## triclinic C16H22ORu (space group P-1)
r2SCAN+rVV10 results
electrons per atom (filled shells, O 2p): 4.4
band centre from the valence band top (filled shells, O 2p): -6.42 eV

## hexagonal Zr2V12P7 (space group P-6)
r2SCAN results
electrons per atom (filled shells, Zr 4d): 3.2
band centre from the Fermi level (filled shells, Zr 4d): -3.04 eV
electrons per atom (filled shells, V 3d): 4.1
band centre from the Fermi level (filled shells, V 3d): -2.20 eV
electrons per atom (filled shells, P 3p): 3.7
band centre from the Fermi level (filled shells, P 3p): -5.03 eV

## monoclinic Hf2ZrFeIr2Al3 (space group Cm)
r2SCAN results
electrons per atom (filled shells, Hf 5d): 3.0
band centre from the Fermi level (filled shells, Hf 5d): -2.84 eV
electrons per atom (filled shells, Zr 4d): 3.0
band centre from the Fermi level (filled shells, Zr 4d): -2.64 eV
electrons per atom (filled shells, Fe 3d): 6.9
band centre from the Fermi level (filled shells, Fe 3d): -1.93 eV

## triclinic KGaAs2O7 (space group P-1)
r2SCAN results
electrons per atom (filled shells, K 3p): 6.0
band centre from the valence band top (filled shells, K 3p): -11.01 eV
electrons per atom (filled shells, Ga 4s): 0.5
band centre from the valence band top (filled shells, Ga 4s): -6.49 eV
electrons per atom (filled shells, Ga 4p): 0.8
band centre from the valence band top (filled shells, Ga 4p): -4.32 eV

## orthorhombic PaO2Cl (space group Cmcm)
r2SCAN+rVV10 results
electrons per atom (filled shells, Cl 3p): 5.3
band centre from the valence band top (filled shells, Cl 3p): -1.34 eV

## trigonal ZrNb3Sn2C2 (space group P3m1)
r2SCAN results
electrons per atom (filled shells, Zr 4d): 3.0
band centre from the Fermi level (filled shells, Zr 4d): -2.99 eV
electrons per atom (filled shells, Nb 4d): 4.1
band centre from the Fermi level (filled shells, Nb 4d): -3.19 eV
electrons per atom (filled shells, Sn 5s): 1.4
band centre from the Fermi level (filled shells, Sn 5s): -7.92 eV

## orthorhombic Zr2Zn2Ga (space group Cmmm)
r2SCAN results
electrons per atom (filled shells, Ga 4p): 2.6
band centre from the Fermi level (filled shells, Ga 4p): -2.50 eV

## Lu5Sn3O (space group I4/mcm)
r2SCAN results
electrons per atom (filled shells, Lu 5d): 2.0
band centre from the Fermi level (filled shells, Lu 5d): -2.87 eV
electrons per atom (filled shells, Lu 4f): 14
band centre from the Fermi level (filled shells, Lu 4f): -5.50 eV
electrons per atom (filled shells, Sn 5s): 1.3
band centre from the Fermi level (filled shells, Sn 5s): -7.89 eV

## hexagonal MnZn2 (space group P6/mmm)
r2SCAN results
electrons per atom (filled shells, Mn 3d): 5.7
band centre from the Fermi level (filled shells, Mn 3d): -3.14 eV
electrons per atom (filled shells, Zn 3d): 10
band centre from the Fermi level (filled shells, Zn 3d): -7.77 eV

## tetragonal YRh2GaGe (space group I4mm)
r2SCAN results
electrons per atom (filled shells, Y 4d): 1.9
band centre from the Fermi level (filled shells, Y 4d): -2.68 eV
electrons per atom (filled shells, Rh 4d): 8.3
band centre from the Fermi level (filled shells, Rh 4d): -2.84 eV
electrons per atom (filled shells, Ga 4s): 1.1
band centre from the Fermi level (filled shells, Ga 4s): -7.07 eV

## C4H14F2N2O10P2U2 (space group P-1)
r2SCAN+rVV10 results
electrons per atom (filled shells, N 2p): 3.6
band centre from the valence band top (filled shells, N 2p): -6.86 eV
electrons per atom (filled shells, H 1s): 0.7
band centre from the valence band top (filled shells, H 1s): -5.03 eV
electrons per atom (filled shells, U 6d): 1.7
band centre from the valence band top (filled shells, U 6d): -3.30 eV

## orthorhombic Hf4Ni3Pd (space group Pmm2)
r2SCAN results
electrons per atom (filled shells, Hf 5d): 3.1
band centre from the Fermi level (filled shells, Hf 5d): -2.46 eV
electrons per atom (filled shells, Ni 3d): 8.8
band centre from the Fermi level (filled shells, Ni 3d): -2.42 eV
electrons per atom (filled shells, Pd 4d): 9.1
band centre from the Fermi level (filled shells, Pd 4d): -4.47 eV

## orthorhombic Sc6Ir5Sn (space group Immm)
r2SCAN results
electrons per atom (filled shells, Sc 3d): 1.9
band centre from the Fermi level (filled shells, Sc 3d): -3.01 eV
electrons per atom (filled shells, Ir 5d): 8.1
band centre from the Fermi level (filled shells, Ir 5d): -3.15 eV
electrons per atom (filled shells, Sn 5s): 1.4
band centre from the Fermi level (filled shells, Sn 5s): -8.54 eV

## rhombohedral La4RhAgAu2 (space group R-3m)
r2SCAN results
electrons per atom (filled shells, La 5d): 2.2
band centre from the Fermi level (filled shells, La 5d): -2.18 eV
electrons per atom (filled shells, La 4f): 0.2
band centre from the Fermi level (filled shells, La 4f): -1.95 eV
electrons per atom (filled shells, Rh 4d): 8.4
band centre from the Fermi level (filled shells, Rh 4d): -2.30 eV

## SnS (space group P-1)
r2SCAN+rVV10 results
electrons per atom (filled shells, Sn 5s): 1.8
band centre from the valence band top (filled shells, Sn 5s): -5.67 eV
electrons per atom (filled shells, Sn 5p): 1.8
electrons per atom (filled shells, S 3p): 4.6
band centre from the valence band top (filled shells, S 3p): -3.13 eV

## orthorhombic AgAlF5 (space group Immm)
r2SCAN results
electrons per atom (filled shells, Ag 4d): 9.2
band centre from the valence band top (filled shells, Ag 4d): -2.30 eV
electrons per atom (filled shells, Al 3p): 0.5
band centre from the valence band top (filled shells, Al 3p): -4.68 eV
electrons per atom (filled shells, F 2p): 5.7
band centre from the valence band top (filled shells, F 2p): -3.27 eV

## rhombohedral Ti2Ir3Al2 (space group R-3m)
r2SCAN results
electrons per atom (filled shells, Ti 3d): 2.7
band centre from the Fermi level (filled shells, Ti 3d): -2.46 eV
electrons per atom (filled shells, Ir 5d): 8.1
band centre from the Fermi level (filled shells, Ir 5d): -3.45 eV
electrons per atom (filled shells, Al 3p): 2.3
band centre from the Fermi level (filled shells, Al 3p): -4.09 eV

## tetragonal RbBaUSe4 (space group I4mm)
r2SCAN+rVV10 results
electrons per atom (filled shells, Rb 4p): 6.0
band centre from the valence band top (filled shells, Rb 4p): -10.39 eV
electrons per atom (filled shells, Ba 5p): 6.0
band centre from the valence band top (filled shells, Ba 5p): -13.17 eV
electrons per atom (filled shells, U 6d): 2.8
electrons per atom (filled shells, U 5f): 2.9

## monoclinic BaSrInWO6 (space group C2/c)
r2SCAN+U results
electrons per atom (filled shells, W 5d): 3.2
band centre from the valence band top (filled shells, W 5d): -5.26 eV
electrons per atom (filled shells, O 2p): 5.1
band centre from the valence band top (filled shells, O 2p): -4.09 eV

## Ti4InPN2 (space group P-6m2)
r2SCAN results
electrons per atom (filled shells, Ti 3d): 2.7
band centre from the Fermi level (filled shells, Ti 3d): -2.83 eV
electrons per atom (filled shells, In 5s): 1.1
band centre from the Fermi level (filled shells, In 5s): -5.97 eV
electrons per atom (filled shells, In 5p): 2.3
band centre from the Fermi level (filled shells, In 5p): -3.26 eV

## cubic LaGa (space group Pm-3m)
r2SCAN results
electrons per atom (filled shells, La 5d): 2.2
band centre from the Fermi level (filled shells, La 5d): -1.90 eV
electrons per atom (filled shells, La 4f): 0.2
band centre from the Fermi level (filled shells, La 4f): -0.98 eV
electrons per atom (filled shells, Ga 4s): 1.2
band centre from the Fermi level (filled shells, Ga 4s): -5.84 eV

## monoclinic Ba8Fe3N8 (space group C2/m)
r2SCAN results
electrons per atom (filled shells, Ba 5p): 6.0
band centre from the Fermi level (filled shells, Ba 5p): -13.71 eV
electrons per atom (filled shells, Fe 3d): 6.3
band centre from the Fermi level (filled shells, Fe 3d): -3.49 eV
electrons per atom (filled shells, N 2p): 4.4
band centre from the Fermi level (filled shells, N 2p): -3.18 eV

## MgIn2Al (space group I-4m2)
r2SCAN results
electrons per atom (filled shells, In 5s): 1.3
band centre from the Fermi level (filled shells, In 5s): -5.16 eV
electrons per atom (filled shells, In 5p): 2.2
band centre from the Fermi level (filled shells, In 5p): -3.65 eV
electrons per atom (filled shells, Al 3p): 2.2
band centre from the Fermi level (filled shells, Al 3p): -3.49 eV

## cubic potassium manganate(V) (space group P213)
r2SCAN+U results
electrons per atom (filled shells, K 3p): 5.9
band centre from the valence band top (filled shells, K 3p): -13.10 eV
electrons per atom (filled shells, Mn 3d): 4.8
band centre from the valence band top (filled shells, Mn 3d): -4.28 eV
electrons per atom (filled shells, O 2p): 5.0
band centre from the valence band top (filled shells, O 2p): -2.75 eV

## hexagonal Ti3SiN2 (space group P63/mmc)
r2SCAN results
electrons per atom (filled shells, Ti 3d): 2.7
band centre from the Fermi level (filled shells, Ti 3d): -3.33 eV
electrons per atom (filled shells, Si 3p): 2.9
band centre from the Fermi level (filled shells, Si 3p): -3.93 eV
electrons per atom (filled shells, N 2p): 4.2
band centre from the Fermi level (filled shells, N 2p): -5.65 eV

## orthorhombic Rb2KCuO2 (space group Pnnm)
r2SCAN results
electrons per atom (filled shells, O 2p): 5.3
band centre from the valence band top (filled shells, O 2p): -2.16 eV

## KOsH2Br8 (space group P-1)
r2SCAN+rVV10 results
electrons per atom (filled shells, Br 4p): 5.3
band centre from the valence band top (filled shells, Br 4p): -1.93 eV

## orthorhombic dithorium triselenide (space group Pnma)
r2SCAN+rVV10 results
electrons per atom (filled shells, Th 6d): 2.6
electrons per atom (filled shells, Th 5f): 0.6
band centre from the Fermi level (filled shells, Th 5f): -2.78 eV
electrons per atom (filled shells, Se 4p): 4.4
band centre from the Fermi level (filled shells, Se 4p): -4.39 eV

## monoclinic Na2In2IrO6 (space group C2/m)
r2SCAN results
electrons per atom (filled shells, In 5s): 0.6
band centre from the valence band top (filled shells, In 5s): -5.74 eV
electrons per atom (filled shells, In 5p): 0.7
band centre from the valence band top (filled shells, In 5p): -4.72 eV
electrons per atom (filled shells, Ir 5d): 6.7
band centre from the valence band top (filled shells, Ir 5d): -3.26 eV

## rhombohedral LaNi3Al9 (space group R32)
r2SCAN results
electrons per atom (filled shells, Al 3p): 2.2
band centre from the Fermi level (filled shells, Al 3p): -3.47 eV

## rhombohedral YTi6Sn4 (space group R-3m)
r2SCAN results
electrons per atom (filled shells, Y 4d): 2.3
band centre from the Fermi level (filled shells, Y 4d): -2.12 eV
electrons per atom (filled shells, Ti 3d): 2.9
band centre from the Fermi level (filled shells, Ti 3d): -1.50 eV
electrons per atom (filled shells, Sn 5s): 1.4
band centre from the Fermi level (filled shells, Sn 5s): -7.95 eV

## CaAgO2 (space group Pmma)
r2SCAN results
electrons per atom (filled shells, Ag 4d): 9.5
band centre from the Fermi level (filled shells, Ag 4d): -4.03 eV
electrons per atom (filled shells, O 2p): 5.2
band centre from the Fermi level (filled shells, O 2p): -3.14 eV